{"formula": "YCoBN", "sg": "P4/nmm", "xc": "AM05", "density of states N(E) averaged over approximately E_F ± 0.4 eV [states/eV per atom]": 0.357}
{"formula": "Sr2Pd4P3Sb", "sg": "P-4m2, no. 115", "case": "cadmium-on-antimony substitution, substituted fraction x = 1/4", "xc": "GGA-PBEsol", "density of states N(E) averaged over approximately E_F ± 0.4 eV [states/eV per atom]": 0.498}
{"formula": "HfFeGe", "sg": "P4/nmm", "case": "neutral Hf interstitial, 24-atom cell", "xc": "HSE", "remark": "doubtful: the average over energy may be far from the value at the Fermi level itself, and can even change the other way", "density of states N(E) averaged over approximately E_F ± 0.4 eV [states/eV per atom]": 0.272}
{"formula": "MAX-phase Ti2GaC", "case": "hafnium-on-titanium substitution, substituted fraction x = 1/16", "xc": "HSE12", "density of states N(E) averaged over approximately E_F ± 0.4 eV [states/eV per atom]": 0.232}
{"formula": "MgCu4Bi", "sg": "F-43m, no. 216", "xc": "r²SCAN", "remark": "doubtful", "density of states N(E) averaged over approximately E_F ± 0.4 eV [states/eV per atom]": 0.327}
{"formula": "3R-niobium(IV) selenide", "sg": "R3m, no. 160", "case": "chlorine-on-selenium substitution (site 1 of 2), substituted fraction x = 1/32", "xc": "GFN1-xTB (tight binding)", "remark": "doubtful: it relaxed to a cell whose proportions differ from the given one's by over 8%", "density of states N(E) averaged over approximately E_F ± 0.4 eV [states/eV per atom]": 1.029}
{"formula": "Pt5Cu7", "sg": "P3m1", "xc": "rMS-RPBEl", "density of states N(E) averaged over approximately E_F ± 0.4 eV [states/eV per atom]": 0.537}
{"formula": "Rh2NiGa3", "sg": "P4/mmm", "xc": "HSEsol", "density of states N(E) averaged over approximately E_F ± 0.4 eV [states/eV per atom]": 0.306}
{"formula": "MoCu3Se4", "sg": "P-43m, no. 215", "xc": "vdW-DF-cx", "density of states N(E) averaged over approximately E_F ± 0.4 eV [states/eV per atom]": 0.744}
{"formula": "niobium(II) oxide (NbO)", "sg": "Pm-3m, no. 221", "case": "gadolinium-on-niobium substitution, substituted fraction x = 1/12", "xc": "r²SCAN", "density of states N(E) averaged over approximately E_F ± 0.4 eV [states/eV per atom]": 0.301, "spin polarization near E_F [%]": -1.25, "total spin moment per cell [Bohr magnetons]": 6.965, "maximum local spin moment [Bohr magnetons]": 6.840}
{"formula": "V5S4", "sg": "I4/m, no. 87", "case": "ruthenium-on-vanadium substitution (7-fold site), x_Ru = 20%", "xc": "r²SCAN+D3(BJ)", "density of states N(E) averaged over approximately E_F ± 0.4 eV [states/eV per atom]": 0.580}
{"formula": "IrCu3", "sg": "P6_3/mmc, no. 194", "case": "neutral carbon in an interstitial position, periodic cell with 24 atoms", "xc": "r²SCAN+SOC", "density of states N(E) averaged over approximately E_F ± 0.4 eV [states/eV per atom]": 0.662}
{"formula": "FeGaGe", "sg": "Fddd, no. 70", "xc": "LDA", "density of states N(E) averaged over approximately E_F ± 0.4 eV [states/eV per atom]": 0.555, "spin polarization near E_F [%]": -23.07, "maximum local spin moment [Bohr magnetons]": 1.168}
{"formula": "AlB2-type manganese diboride", "xc": "HSE", "density of states N(E) averaged over approximately E_F ± 0.4 eV [states/eV per atom]": 0.086, "maximum local spin moment [Bohr magnetons]": 3.616, "expt.": "ordered moment 2.6 μB (for Mn, 77 K)"}
{"formula": "SnCoGe", "sg": "F-43m, no. 216", "case": "arsenic-on-germanium substitution, substituted fraction x = 1/8", "xc": "LDA", "density of states N(E) averaged over approximately E_F ± 0.4 eV [states/eV per atom]": 0.541}
{"formula": "BaCaMg", "sg": "C2/m, no. 12", "case": "sodium-on-calcium substitution, substituted fraction x = 1/12", "xc": "HSE", "density of states N(E) averaged over approximately E_F ± 0.4 eV [states/eV per atom]": 0.965}
{"formula": "Zr2CuP", "sg": "Amm2, no. 38", "case": "manganese-on-copper substitution, substituted fraction x = 1/7", "xc": "HSE", "density of states N(E) averaged over approximately E_F ± 0.4 eV [states/eV per atom]": 0.460}
{"formula": "Ca2IrPt3Al4", "sg": "C222, no. 21", "case": "tin-on-aluminum substitution (site 1 of 3), substituted fraction x = 1/12", "xc": "LDA", "density of states N(E) averaged over approximately E_F ± 0.4 eV [states/eV per atom]": 0.423}
{"formula": "Mg4CuGa", "sg": "C2/c, no. 15", "xc": "SG4", "density of states N(E) averaged over approximately E_F ± 0.4 eV [states/eV per atom]": 0.393}
{"formula": "Ni6AuZn5", "sg": "P2/m, no. 10", "xc": "HSE12", "density of states N(E) averaged over approximately E_F ± 0.4 eV [states/eV per atom]": 0.221}
{"formula": "Nb2Mo3N5", "sg": "P-6m2, no. 187", "xc": "r²SCAN+SOC", "density of states N(E) averaged over approximately E_F ± 0.4 eV [states/eV per atom]": 0.436}
{"formula": "La5Pd2Au", "sg": "I4/mcm, no. 140", "xc": "GGA-PBEsol", "density of states N(E) averaged over approximately E_F ± 0.4 eV [states/eV per atom]": 1.120}
{"formula": "Ti2Pt2Pd", "sg": "P4/mbm, no. 127", "case": "neutral titanium vacancy, periodic cell with 30 atoms", "xc": "HSE", "density of states N(E) averaged over approximately E_F ± 0.4 eV [states/eV per atom]": 0.447}
{"formula": "cubic dititanium carbide", "case": "phosphorus-on-carbon substitution, x_P = 12.5%", "xc": "HSE", "density of states N(E) averaged over approximately E_F ± 0.4 eV [states/eV per atom]": 0.356}
{"formula": "MgZr4InC2", "sg": "P-6m2, no. 187", "case": "neutral indium vacancy, periodic cell with 32 atoms", "xc": "LDA", "density of states N(E) averaged over approximately E_F ± 0.4 eV [states/eV per atom]": 0.618}
{"formula": "Ti2TaRu6Al3", "sg": "P-3m1, no. 164", "case": "neutral ruthenium vacancy (next to 4 Al and 4 Ti), periodic cell with 36 atoms", "xc": "HSE", "density of states N(E) averaged over approximately E_F ± 0.4 eV [states/eV per atom]": 0.356}
{"formula": "Ta3RhPt2", "sg": "P4/mmm", "xc": "r²SCAN", "density of states N(E) averaged over approximately E_F ± 0.4 eV [states/eV per atom]": 0.612, "Hill shear modulus [GPa]": 111.2, "aggregate Young's modulus Y (VRH) [GPa]": 292.4, "elastic modulus C11 [GPa]": 467.7, "elastic modulus C12 [GPa]": 133.4, "elastic modulus C13 [GPa]": 176.0}
{"formula": "Mo5Ge3", "sg": "C2/c, no. 15", "xc": "LDA", "density of states N(E) averaged over approximately E_F ± 0.4 eV [states/eV per atom]": 0.689}
{"formula": "Ti5In2Sb", "sg": "I4/mmm, no. 139", "case": "neutral antimony self-interstitial, periodic cell with 32 atoms", "xc": "HSE", "density of states N(E) averaged over approximately E_F ± 0.4 eV [states/eV per atom]": 0.515}
{"formula": "Cr4VTe8", "sg": "P-3m1, no. 164", "case": "titanium-on-chromium substitution (8-fold site), substituted fraction x = 1/8", "xc": "N12", "density of states N(E) averaged over approximately E_F ± 0.4 eV [states/eV per atom]": 0.601, "spin polarization near E_F [%]": 42.57, "total spin moment per cell [Bohr magnetons]": 22.31, "maximum local spin moment [Bohr magnetons]": 2.769}
{"formula": "Sr3IrN3", "sg": "P6_3/m, no. 176", "case": "carbon-on-nitrogen substitution, substituted fraction x = 1/12", "xc": "r²SCAN+D3(BJ)", "density of states N(E) averaged over approximately E_F ± 0.4 eV [states/eV per atom]": 0.546}
{"formula": "Ba6PtAu2Zn", "sg": "R3, no. 146", "case": "neutral zinc antisite on the gold site (next to 1 Zn), periodic cell with 30 atoms", "xc": "r²SCAN", "density of states N(E) averaged over approximately E_F ± 0.4 eV [states/eV per atom]": 0.823}